Calculations on the reaction HCOOH* → HCO* + OH* on Rh(111) with rev-vdW-DF2 yield a C-O separation at the saddle point for the dissociating bond of 2.03 angstrom, a TS imaginary mode frequency with a frozen slab (absolute value) of 250 cm-1, a Q_ads^TS (Bader, net) of -0.56 e and a change in forward activation energy on including zero-point energy of -0.06 eV.

With DFT (r2SCAN), we obtain for Bi replacing Si in β-silicon nitride (#176) (charge +1) (remark: such values missed their lab check; the frozen core may make Si's shifts 10 to 20% too large) a Si 2p ΔBE (initial state, defective minus perfect crystal, 2-atom average at 3.0 Å from the defect center) of 0.50 eV, a Si 2p binding energy shift relative to defect-free bulk in the initial-state approximation (single atom 3.1 Å from the defect centre) of 0.60 eV, an initial-state Si 2p core-level binding energy shift relative to the pristine crystal, averaged over 3 atoms at 3.2 Å from the defect center (lower value of 2 inequivalent site types at that distance) of 0.44 eV, an average initial-state Si 2p core-level shift (CLS, binding-energy scale) from pristine bulk for 2 atoms in the shell 3.2 Å from the defect center, higher in value of the shell's 2 environments of 0.56 eV and a Si 2p binding energy shift relative to defect-free bulk in the initial-state approximation (single atom 3.8 Å from the defect centre) of 0.60 eV.

Calculations on Ru replacing Ta in tantalum nitride (#187) (rich limits set by the pure elements or spontaneous vacancies, ignoring other compounds) with RPBE on r²SCAN geometries (remark: not checked against measurements) yield a defect formation energy of dissolved Ru, Ta-rich chemical potentials, bulk Ru reference of 3.60 eV and a defect formation energy of dissolved Ru, N-rich chemical potentials, bulk Ru reference of 1.71 eV.

Calculations on the reaction [C5H7O2]* + Ru(tmm)(CO)3 → [C5H7O2]Ru(tmm)(CO)2* + CO (Ru(tmm)(CO)3 = tricarbonyl(trimethylenemethane)ruthenium) at a full inhibitor layer of acetylacetone (enol) (bound by Hacac → C5H7O2* + ½ H2; 2.5 per nm²) on bare Ru(0001) slab (1.57 nm² cell, gas at 10 Pa) with transition-state theory on optB88-vdW//r²SCAN+rVV10 (remark: not checked against measurements; with estimated vibrations) yield a log10 of the site-normalized net reaction rate in s⁻¹ at 150 °C, with competing channels neglected of -11.3, a log10 of the site-normalized net reaction rate in s⁻¹ at 250 °C, with competing channels neglected of -9.4 and a log10 of the site-normalized net reaction rate in s⁻¹ at 350 °C, with competing channels neglected of -8.0.

Calculations on gaseous RuF2Cl2 (name: dichlorodifluororuthenium) with CCSD(T)//ωB97X-D3(BJ) (remark: not checked against measurements) yield a vertical detachment energy of the anion of 4.77 eV.

With scalar-relativistic r²SCAN, we obtain for a neutral Ag atom interacting with a neutral Sb atom in vacuum (lowest electronic state found) a highest occupied molecular orbital (HOMO) energy at r = 1.4 Å of -5.20 eV, a highest occupied molecular orbital (HOMO) energy at r = 1.5 Å of -5.38 eV, a highest occupied molecular orbital (HOMO) energy at r = 1.6 Å of -5.51 eV, a highest occupied molecular orbital (HOMO) energy at r = 1.8 Å of -5.40 eV, a highest occupied molecular orbital (HOMO) energy at r = 2 Å of -5.32 eV and a highest occupied molecular orbital (HOMO) energy at r = 2.2 Å of -5.30 eV.

Calculations on the gas-phase reaction HfCpCl3 + Si(OH)2(OSiH3)2 → Hf(OSi(OH)(OSiH3)2)Cl3 + CpH (second reactant: a molecular model of a geminal silanol; surface modeled: silica) with transition-state theory with Eckart tunneling on PBE0-D3(BJ)//ωB97X-D3(BJ) (remark: not checked against measurements; another of the model's groups binds in the highest saddle, which may lie too low; part of the path wasn't followed, so the barrier may be higher) yield a log10 k_HPL at 100 °C (k in cm³/molecule/s) of -23.2, a log10 k_HPL at 200 °C (k in cm³/molecule/s) of -22.1, a log10 k_HPL at 300 °C (k in cm³/molecule/s) of -21.4 and a log10 k_HPL at 400 °C (k in cm³/molecule/s) of -20.8.

With rev-vdW-DF2, we obtain for Cd substitutional at the Sn site of freestanding single-layer 1T-SnS2 (remark: one charge is never the lowest in HSE06 (negative U); such values missed their lab check) a charge-state transition level (0/-1) referenced to the VBM of 1.01 eV, a charge-state transition level (0/-1) under the CBM of 0.47 eV, a CTL (0/-1) w.r.t. vacuum of -5.93 eV, a charge-state transition level (-1/-2) referenced to the VBM of 1.58 eV, a charge-state transition level (-1/-2) under the CBM of -0.10 eV and a CTL (-1/-2) w.r.t. vacuum of -5.36 eV.

With RPA+rSE@PBEsol//r²SCAN+rVV10, we obtain for adsorbed SiCl4 on a dried amorphous SiO2 surface having strained, exposed Si atoms and 1.4 free OH groups per nm² (coverage 0.69 per nm², intact) (remark: not checked against measurements; one small patch, and a learned potential made the glass; the surface is metastable, as it has a lower form; at best metastable, as a reacted form is lower in r2SCAN+rVV10) an E_slab+ads − E_slab − E_ads,free of -0.52 eV.

With r²SCAN+rVV10, we obtain for the reaction F* + RuO4 → RuO4F* (bound by one of its O in the place of that F) on amorphous Al2O3 with 7.2 × 10¹⁴ F atoms/cm² (1.11 nm² cell) (remark: one patch of a glass that a learned potential made; the slab has a lower form) a Bader partial charge on the reacting Al atom in the transition-state structure of 2.60 e, a Bader partial charge on the reacting F atom in the transition-state structure of -0.88 e, a Bader partial charge on the reacting Ru atom in the transition-state structure of 2.46 e and a Bader partial charge on the reacting O atom in the transition-state structure of -0.93 e.

Calculations on the gas-phase reaction cyclo[CH(SiCl3)CHCHCHCH] → Cp + SiCl3 with a collision-limit estimate on ωB97M(2)//PBE0-D3(BJ) with Lindemann falloff (remark: not checked against measurements) yield a decadic logarithm of the maximum rate coefficient in s⁻¹ at 300 °C in 100 Pa of N2 of -9.7.

With transition-state theory on optB88-vdW//r²SCAN+rVV10, we obtain for the reaction MoCl5 → MoCl4* + Cl* at a full inhibitor layer of butanethiol (bound by BuSH → C4H9* + S* + ½ H2; 2.7 per nm²) on bare W(110) slab (1.48 nm² cell, gas at 10 Pa) (remark: not checked against measurements; its electronic state is in doubt; the inhibitors move aside, over an unknown barrier; the product can fall back, so it assumes a further step that takes 1 s; with estimated vibrations) a log10 of the site-normalized net reaction rate in s⁻¹ at 250 °C, with competing channels neglected of 1.8, a log10 of the site-normalized net reaction rate in s⁻¹ at 400 °C, with competing channels neglected of 1.6 and a log10 of the site-normalized net reaction rate in s⁻¹ at 550 °C, with competing channels neglected of 1.5.

With DFT (r2SCAN), we obtain for interstitial B in Mo (Im-3m) a point-defect relaxation volume from a 216-site supercell calculation of 10.1 Å³, a separation between the defect atom and its nearest Mo neighbour of 1.99 angstrom and a net atomic charge of the B defect atom from Bader analysis of -1.10 e.

Calculations on cleavage of oxygen from surface-bound OSiO, with SiO and O both staying adsorbed, on θ-CuAl2(001) terminated by aluminum with harmonic transition-state theory on optB88-vdW//rev-vdW-DF2 (remark: the same calculation in rev-vdW-DF2 missed its lab check on barriers; the surface itself rearranges) yield a log₁₀ of the forward rate constant kf (s⁻¹) at 200 °C of 6.2, a log₁₀ of the forward rate constant kf (s⁻¹) at 300 °C of 7.4 and a log₁₀ of the forward rate constant kf (s⁻¹) at 400 °C of 8.3.

With scalar-relativistic Hartree-Fock, we obtain for a neutral Sc atom interacting with a neutral Re atom in vacuum (lowest electronic state found, head-on collision, by centre-of-mass energy) (remark: not checked against measurements; lacks spin-orbit coupling, which matters here) a classical turning point at 10 eV of 1.609 angstrom, a classical turning point at 30 eV of 1.340 angstrom and a classical turning point at 100 eV of 1.071 angstrom.

Calculations on N on O's site next to interstitial H in HfSiO4 (I41/amd) (charge +2, C1 symmetry, local vibrational mode: the 3rd highest of 4, an asymmetric O-N-Si stretch, in a phonon gap) with DFT (r2SCAN) (remark: its lab check passed, but had no case like this) yield a harmonic vibrational wavenumber of 832 cm-1, a harmonic frequency ω with nitrogen-15 substituted for the defect's nitrogen-14 atom of 817 cm-1 and a ¹⁸O-labelled mode wavenumber in the harmonic approximation (label replacing one ¹⁶O at 1.51 Å from the N of the defect) of 822 cm-1.

With DFT (r2SCAN), we obtain for a Ga atom (bonded to 4 O; 2.52 Å from the defect) at interstitial H (charge +1; as a hydroxyl; nearest metals Zn at 2.3 Å, Zn at 2.5 Å, Ga at 2.5 Å, In at 2.9 Å and Ga at 3.0 Å) in amorphous In-Ga-Zn oxide (In:Ga:Zn = 1:1:2) (remark: such values missed their lab check; a learned potential made the glass) a quadrupole interaction constant C_Q of the ⁷¹Ga nucleus of -18.4 MHz and a ηQ of 0.87.

With HSE06 on r²SCAN geometries, we obtain for an O atom (bonded to 3 In and 1 Zn; 3.85 Å from the defect) at an O vacancy holding one H (charge +1; as H on metal; the missing O was bonded to 3 In and 1 Zn; nearest metals Zn at 2.1 Å, In at 2.1 Å, In at 2.6 Å, In at 3.1 Å and In at 3.2 Å) in amorphous ternary oxide containing indium and zinc in a mole ratio of 1 to 2 (remark: such values missed their lab check; a learned potential made the glass) a ¹⁷O quadrupolar coupling constant C_Q of 5.06 MHz.

Calculations on interstitial H in amorphous In-Ga-Zn-O with an In:Ga:Zn atomic ratio of 4:1:1 (174-atom sample no. 5, Fermi level at the conduction band minimum, against ½H2) with DD-PBE0 (remark: a learned potential made the glass; the activation energy is too high, to judge by measurements) yield a sum of the lowest formation energy and the long-range migration barrier, charge +1 of 0.30 eV.

Calculations on a shorted capacitor of polar (Pca21) Hf0.5Zr0.5O2 (001) between W-ended WN(0001) electrodes (8 cation planes thick, ordered alloy, NiAs-type WN strained to fit the film, abrupt single-domain model, polarization counted from cubic fluorite, at the interface that the polarization points toward) with r²SCAN+rVV10 (remark: not checked against measurements; the electrode is strained by up to 7.2%) yield a density of atomic contacts across the interface between film-side Hf and electrode-side W of 18.9 per nm², a smallest interatomic separation between film-side Hf and electrode-side W of 2.92 angstrom and an average Hf(film)–W(electrode) contact distance of 3.44 angstrom.

With r²SCAN+rVV10, we obtain for polar orthorhombic (Pca21) Hf0.5Zr0.5O2 with Al on 6.25% of the cation sites, Sc on 6.25% of the cation sites and compensating vacancies on 3.12% of the O sites (stress-free, one quasi-random Hf14Zr14Al2Sc2O62 cell) (remark: a more distorted form of the stress-free polar phase is lower) an effective coordination number of Sc of 5.6, an average length of bonds to Sc of 2.110 angstrom, an effective coordination number of O of 3.3 and an average length of bonds to O of 2.111 angstrom.

With DFT (r2SCAN), we obtain for an O atom (bonded to 1 In and 2 Ga; 1.89 Å from the defect) at interstitial H (charge -1; as a hydroxyl; nearest metals Zn at 2.6 Å, Ga at 2.6 Å, Ga at 2.7 Å, In at 3.3 Å and In at 3.3 Å) in amorphous In-Ga-Zn oxide (In:Ga:Zn = 1:3:2) (remark: not checked against measurements; a learned potential made the glass; metals trap two of the electrons, and in HSE06 such forms are almost never as stable as charge +1; without the cell's charged background, about 0.2 eV higher per unit of positive charge; with the core hole its sign may differ) an O 1s binding energy shift without final-state effects, relative to the O average in the defect-free film of 0.01 eV and a change in the atom's initial-state O 1s binding energy on introducing the defect of 0.34 eV.

With DFT (r2SCAN), we obtain for a Si vacancy near the interface of pseudomorphic Si0.5Ge0.5 on Si(001) (4.9 Å into the Si0.5Ge0.5 from interface 1, at a site bonded to 2 Ge + 2 Si) (remark: one site in one model; the same calculation in HSE06 missed its lab check) an Et − Ev (0/-1), Si0.5Ge0.5 of 0.15 eV and an Et − Ev (-1/-2), Si0.5Ge0.5 of 0.39 eV.

With r²SCAN with HSE06 band edges, we obtain for Ge on Ta's site in B-Ta2O5 (C2/c) (remark: the carriers may be the host's own; a charge may not be stable; a further charge may be stable; this method missed its lab check) an upper limit of the stable charge-state range of 1 e.

With transition-state theory on r²SCAN+rVV10, we obtain for the reaction PH2(tBu) → C4H10P* + H* (by P-H scission, with the H going to the surface's N or O, opening one of the surface's Si-N bonds; PH2(tBu) = (tert-butyl)phosphine) on amorphous Si2N2O surface terminated with 1.7 NH2, 3.4 OH and 3.4 NH groups per nm² (1.18 nm² cell, gas at 10 Pa) (remark: this method missed its lab check on sticking probabilities; its edge-sharing tetrahedra may be unusually reactive; one patch of a glass that a learned potential made; the product can fall back, so it assumes a further step that takes 1 s; the slab has a lower form) a log10 of the site-normalized net reaction rate in s⁻¹ at 150 °C, with competing channels neglected of -15.7, a log10 of the site-normalized net reaction rate in s⁻¹ at 250 °C, with competing channels neglected of -12.8, a log10 of the site-normalized net reaction rate in s⁻¹ at 350 °C, with competing channels neglected of -11.0 and a log10 of the site-normalized net reaction rate in s⁻¹ at 450 °C, with competing channels neglected of -11.0.

With DFT (r2SCAN), we obtain for Be replacing Si in zincblende GeSi (ordered model, charge -2) a distance between Be and its 4 nearest Ge neighbours of 2.24 angstrom and a stretching force constant between beryllium and each of its 4 nearest germanium atoms of 5.4 eV/Å².

With RPBE//rev-vdW-DF2, we obtain for CH2CHO(ads) → CH2CO(ads) + H(ads) on the Ir(111) surface a barrier height from the adsorbed reactant to the transition state of 0.21 eV.

With B2GP-PLYP-D3(BJ)//ωB97X-D3(BJ), we obtain for the gas-phase electron–GeCl2I collision process yielding the GeClI⁺ fragment ion, a neutral Cl atom and 2 free electrons (remark: not checked against measurements) a thermochemical onset at 0 K of 11.44 eV.

Calculations on the reaction Cu(P(CH3)3)(acac)* + H* → Cu(P(CH3)3)* + Hacac* on Cu(111) (Hacac: acetylacetone (enol), acac: acetylacetonate) with optB88-vdW//rev-vdW-DF2 (remark: this method puts whole depositions too far uphill) yield a reaction energy E_rxn, non-interacting separate adsorbates of 0.27 eV.

With r²SCAN ΔSCF on HSE06 geometries, we obtain for an O atom (bonded to 3 Al at 1.77 to 1.83 Å; 2.3 Å into the amorphous Al2O3 from the interface) in a stack of Al2O3/Ge(001) (remark: atoms' shifts narrowly missed their lab check; one small model of the interface) a core-level shift (CLS) of O 1s from its mean binding energy at interior sites of the amorphous Al2O3 of -0.28 eV.

Calculations on the gas-phase dissociative electron attachment e⁻ + RuCpCl(CO) → RuCl(CO)⁻ + Cp with B2GP-PLYP-D3(BJ)//ωB97X-D3(BJ) (remark: not checked against measurements) yield a thermochemical onset at 0 K of 1.75 eV.

With DFT (r2SCAN), we obtain for 3C-SiC (F-43m) with Al on 3.12% of the Si sites (1.5×10²¹ cm⁻³) (periodic array of neutral dopants, at the undoped r2SCAN lattice) (remark: the same calculation in HSE06 missed its lab check) a SOC correction to m*_opt for the undoped host with rigid bands filled to the same hole density of 0.0 %.